Simulation summary

[r2SCAN+rVV10] C5H14AsF3O2P2 [P-1]: stiffness coefficient c44 = 9.6 GPa, stiffness coefficient c55 = 4.8 GPa, stiffness coefficient c66 = 10.3 GPa, stiffness coefficient c14 = 0.7 GPa, stiffness coefficient c15 = -0.5 GPa, stiffness coefficient c16 = 2.0 GPa
[r2SCAN] orthorhombic CaCo₂CP [Cmcm, no. 63]: stiffness coefficient c44 = 70.2 GPa, stiffness coefficient c55 = 96.5 GPa, stiffness coefficient c66 = 92.3 GPa
[r2SCAN] monoclinic ZrGe₂O₆ [C2/c, no. 15]: stiffness coefficient c46 = -5.4 GPa
[r2SCAN] IrSb2 [P21/c]: stiffness coefficient c44 = 77.6 GPa, stiffness coefficient c55 = 68.5 GPa, stiffness coefficient c66 = 98.2 GPa, stiffness coefficient c15 = 7.6 GPa, stiffness coefficient c25 = -17.4 GPa, stiffness coefficient c35 = -26.3 GPa
[r2SCAN] orthorhombic Sr₃Pt₄Si₄ [Immm, no. 71]: stiffness coefficient c44 = 43.5 GPa, stiffness coefficient c55 = 51.9 GPa, stiffness coefficient c66 = 28.4 GPa
[r2SCAN] orthorhombic Ti₅Ge₂Si₂ [Cmce, no. 64] (remark: elastically unstable): stiffness coefficient c11 = 270 GPa, stiffness coefficient c12 = 75.4 GPa, stiffness coefficient c13 = 78.7 GPa, stiffness coefficient c22 = 268 GPa, stiffness coefficient c23 = 64.1 GPa, stiffness coefficient c33 = 265 GPa
[r2SCAN] orthorhombic NbRu₆Al₅ [Cmmm, no. 65]: stiffness coefficient c11 = 387 GPa, stiffness coefficient c12 = 142 GPa, stiffness coefficient c13 = 156 GPa, stiffness coefficient c22 = 387 GPa, stiffness coefficient c23 = 155 GPa, stiffness coefficient c33 = 378 GPa
[r2SCAN] SnV2O6 [C2/m]: stiffness coefficient c46 = 8.6 GPa